Simulation summary

With r2SCAN meta-GGA, we obtain for Fe migration by the vacancy mechanism in Ag (space group Fm-3m) (on Ag's site, paired with a vacancy of Ag) (remark: not checked against measurements) a migration barrier in all three dimensions of 0.69 eV, an E_saddle,max (solute hops) − E_min (solute–vacancy pair) of 0.69 eV and a binding energy of the solute–vacancy pair (positive values mean binding) of 0.00 eV. Calculations on K diffusion via vacancies in Nb₄N₃ (niobium nitride) (space group I4/mmm, No. 139) (Nb-site substitutional–vacancy pair, vacancy also on the Nb site) with PBEsol on r²SCAN geometries (remark: not checked against measurements; activation energies built on it missed their lab check) yield an Em in the (001) plane of 3.80 eV, an upper limit on the migration energy for diffusion in all three dimensions of 4.87 eV and an E_saddle,max (solute hops) − E_min (solute–vacancy pair) of 2.98 eV. Calculations on Zn migration by the vacancy mechanism in Ta2N (space group P-31m) (on Ta's site, paired with a vacancy of Ta) with PBEsol on r²SCAN geometries (remark: not checked against measurements; activation energies built on it missed their lab check) yield an Em in the (001) plane of 3.62 eV, an upper limit on the migration energy for diffusion in all three dimensions of 3.79 eV and an E_saddle,max (solute hops) − E_min (solute–vacancy pair) of 0.44 eV. With optB86b-vdW on r²SCAN geometries, we obtain for vanadium hopping between interstitial positions in CoSi₂ (cobalt silicide) (space group Fm-3m, No. 225) (remark: not checked against measurements) a migration barrier in all three dimensions of 3.20 eV and a solution energy at the highest saddle point, relative to bulk V of 2.41 eV. With r2SCAN meta-GGA, we obtain for Pt diffusion via vacancies in Nb₂N (niobium nitride) (space group P-31m, No. 162) (Nb-site substitutional–vacancy pair, vacancy also on the Nb site) (remark: not checked against measurements; activation energies built on it missed their lab check) an Em in the (001) plane of 3.12 eV, an upper limit on the migration energy for diffusion in all three dimensions of 3.14 eV and an E_saddle,max (solute hops) − E_min (solute–vacancy pair) of 0.81 eV. Calculations on Cr migration by the vacancy mechanism in θ-TaN (space group P-6m2) (path: the lowest for long-range travel within one plane, on Ta's site, paired with a vacancy of Ta) with DFT (PBEsol) (remark: not checked against measurements) yield an Em of 3.34 eV, a pressure derivative of the migration barrier, dE_m/dP of 3.2 Å3, a slope of migration energy vs. tensile biaxial strain in the (001) plane of -143 meV/%, a smallest signed change in migration barrier per unit tensile strain over all orientations, uniaxial stress along [100] of -113 meV/% and a (∂Em/∂ε)_max over orientations, uniaxial stress along [100], tension positive of 74 meV/%. Calculations on Ir migration by the vacancy mechanism in WC (space group P-6m2) (on C's site, paired with a vacancy of C) with r2SCAN meta-GGA (remark: not checked against measurements; activation energies built on it missed their lab check) yield an Em in the (001) plane of 4.23 eV, an upper limit on the migration energy for diffusion in all three dimensions of 5.10 eV and an E_saddle,max (solute hops) − E_min (solute–vacancy pair) of 4.23 eV. Calculations on Zn hopping between interstitial positions in Ni₃Si (nickel silicide) (space group Pm-3m, No. 221) with RPBE on r²SCAN geometries (remark: not checked against measurements) yield an Em in the (001) plane of 0.67 eV, a migration barrier in all three dimensions of 1.15 eV, a solution energy at the highest saddle point, relative to bulk Zn of 4.09 eV, a relative energy of the true interstitial configuration, referenced to the most stable configuration with the atom on a host site of 0.57 eV and a migration barrier for purely interstitial diffusion, without occupying a host lattice site of 0.94 eV.